r2SCAN meta-GGA predicts that Mn₃V(PO₄)₆ (R3) has a saturation magnetic polarisation Js of 0.057 T and a spin polarization at EF of 88 %.